Task: estimate the DFT-PBEsol result for Gd2SiMoO8 (space group I-4) (+1.5% biaxial strain in the (001) plane).
Answer: volume per atom 12.0 A^3/atom

Q: What does revPBE give for Fe₄Ta₂O₉ (space group P-3c1)?
A: The mean density of states in a window of roughly ±0.4 eV centred on EF is 0.522 states/eV per atom, the DOS spin polarization near EF is -99.99 % and the largest local magnetic moment (spin contribution) is 3.609 Bohr magnetons.

Task: estimate the PBE+D3(BJ) result for InSbSe₂Te (space group R3m).
Answer: volume per atom 27.4 A^3/atom

Task: estimate the DFT-PBEsol result for K₂TeCl₃I₃ (space group R3m).
Answer: electron effective mass m* 0.43 mₑ

Task: estimate the WC result for Ba₂TiSnO₆ (space group P4/mmm).
Answer: calculated Eg (direct) 1.866 eV

Q: What does DFT-PBE give for Fe₂CoPt₂Cu₃ (space group Pmm2)?
A: The net magnetization is 1.04 μ_B/atom.

Q: What does HSE06@PBE give for CsAu₃Se₂ (space group P-3m1) (lattice parameters set to CsAu₃S₂ values)?
A: The calculated Eg (direct) is 2.376 eV.

Q: What does DFT-PBEsol give for sidorenkite (Na₃MnCPO₇) (under uniaxial strain of +0.8% in the [010] direction)?
A: The calculated E_gap is 1.97 eV.